r2SCAN predicts that K3H2F in I4/mmm has a static εr of 6.7.
PBEsol predicts that CuAlSTe in Cc has a static εr of 10.9.
PBEsol predicts that Cs3RbPd2TeSe3 in P1 (remark: doubtful) has a static εr of 10.7.
PBEsol predicts that Rb3YCl6 in R-3 has a static εr of 6.1.
When Ta2O5 (phase not stated) is measured, the static permittivity is 25 (bulk material). r2SCAN predicts that B-tantalum(V) oxide in C2/c has a static εr of 32.1.
PBEsol predicts that MgCd3S2Te2 in Amm2 (remark: doubtful) has a static εr of 10.3.
r2SCAN+D3(BJ) predicts that Sb6WO12 in R-3 has a static εr of 18.0.
PBEsol predicts that Be2Si2P3Sb in C2 (remark: doubtful) has a static εr of 12.3.
PBEsol gives SrYInSnO6 in R3 a static εr of 13.6.
r2SCAN predicts that LiBiOSe in P4/nmm ((001)-plane biaxial strain: -2.25%, cell clamped out of plane) has a static εr of 48.3.
PBEsol predicts that Ca3MgPNI2 in Pm has a static εr of 15.2.
r2SCAN gives Na2SnGeCl6 in R3 a static εr of 5.3.
In experiments on unstrained Li2O (Fm-3m), the static permittivity is 6 (at 7-15 GHz, before irradiation, microwave cavity perturbation). r2SCAN predicts that lithia in Fm-3m (biaxial ε∥ = +1.6%, (110) plane) has a static εr of 7.3.
SOGGA gives RbTlO2 in R3m (remark: doubtful) a static εr of 13.4.
r2SCAN gives ZnGaAsO in Pca2_1 (remark: doubtful) a static εr of 14.4.
PBEsol gives NaInS2 in R3m a static εr of 14.7.
PBEsol predicts that NaGaSe2 in I-42d has a static εr of 9.5.
r2SCAN predicts that chalcopyrite MgSiP2 in I-42d has a static εr of 10.1.
r2SCAN gives calcium indium oxide in P2_1/m a static εr of 13.7.
PBEsol predicts that SrNiH6 in R-3m has a static εr of 14.3.
r2SCAN predicts that CsNaSeF6 in P312 has a static εr of 12.2.
r2SCAN predicts that LiGaSeS in I2_12_12_1 (biaxial ε∥ = +0.75%, (001) plane) has a static εr of 7.8.
PBEsol gives SrZn2F6 in C2/m (-2.4% biaxial strain in the (001) plane) a static εr of 8.2.
r2SCAN gives Rb5AgO2Te in P4/mmm a static εr of 7.2.
PBEsol predicts that In2TaNbO8 in P2 (biaxial ε∥ = +1.5%, (010) plane) has a static εr of 20.6.
PBEsol gives Li2In2STe3 in C2 a static εr of 10.1.
PBEsol gives NaCaLaF6 in P3 a static εr of 10.1.
SG4 gives BaHOCl in P6_3mc a static εr of 7.7.
PBEsol predicts that Na4ZnAs2 in R-3m (remark: doubtful) has a static εr of 10.2.
r2SCAN gives ZnSc2SnN4 in I-4 (keeping the ZnAl2SnN4 lattice) a static εr of 10.1.
PBEsol predicts that Ba2SrS3 in Immm has a static εr of 14.1.
r2SCAN predicts that Ga4Se3S5 in P1 ((001)-plane biaxial strain: +2.4%, cell clamped out of plane) has a static εr of 9.1.